Computed values

We ran GGA-PBEsol on HfWN2 [P-6m2] (remark: doubtful) and found that its phonon contribution to the basal-plane electrical resistivity at 300 K is 23.70 micro-ohm cm, its ρph(300 K) along c is 246.3 micro-ohm cm, its electron-phonon coupling strength λ is 0.148 and its electron mean free path λ (300 K) is 14.07 nm. We ran GGA-PBEsol on Y2C [R-3m] (+3% biaxial strain in the (0001) plane) and found that its phonon contribution to the basal-plane electrical resistivity at 300 K is 54.53 micro-ohm cm, its ρph(300 K) along c is 164.5 micro-ohm cm, its electron-phonon coupling strength λ is 0.297 and its electron mean free path λ (300 K) is 3.089 nm. As measured, unstrained Y2C (R-3m) has a resistivity of 446 μΩ cm (293 K).